H2O adsorbed on a full inhibitor layer of HCOOH (bound by HCOOH → CHO2* + ½ H2; 7.6 per nm²) on Ru (0001), bare (1.57 nm² cell) was studied in r2SCAN+rVV10, where its nearest-neighbor distance from the molecule's O to surface Ru equals 2.19 Å, its nearest-neighbor distance from the molecule's H to surface O equals 1.66 Å and its total Bader charge of the adsorbed molecule equals 0.08 e.

A surface Cu atom (bonded to 9 Cu, and to 3 O and Ru of the adsorbate; 0.2 Å below the adsorbate-free surface's top heavy atom) beside intact adsorbed RuO4 on bare (111)-oriented copper surface (coverage 1.14 per nm²) was studied in r2SCAN+rVV10, where its length of the shortest copper–copper bond equals 2.38 Å, its upper end of the Cu–Cu bond-length range equals 2.60 Å, its shortest Cu–O bond length to the adsorbate equals 2.21 Å, its d_max(Cu–O_ads) equals 2.23 Å and its Cu(surface)-Ru(adsorbate) bond distance equals 2.66 Å.